DFT results

According to DFT-r2SCAN, Ca4Rh7Sn6 [Im-3m, no. 229] has a shortest Rh–Sn bond length of 2.70 Å and a shortest Ca–Rh bond length of 3.10 Å.

According to DFT-r2SCAN, Sc3CoAs2 [Pnma, no. 62] has a volume of 18.1 A^3/atom.

At the DFT-r2SCAN level, LaYAgAl [P4mm, no. 99] shows a B_0 of 59 GPa.

At the DFT-r2SCAN level, Ti2RhPdGa2 [P-6m2, no. 187] shows a B_0 of 165 GPa.